DFT results

DFT (PBEsol) gives Fe3Co4Ge in P4/mmm an average DOS within approximately ±0.4 eV of the Fermi level of 0.868 states/eV per atom, a spin polarisation of the electronic states near the Fermi level of -55.20 % and a highest spin magnetic moment among all atomic sites of 2.812 μB.